With HSE06@PBE, we obtain for a two-dimensional crystal of InCl (fixed InBr cell) a calculated smallest direct gap of 3.663 eV.
Calculations on trigonal Mg$_{3}$CdZn$_{2}$Se$_{6}$ [P3m1, trigonal] with PET-OMat-S (machine-learned potential) yield an energy of formation of -0.95 eV per atom.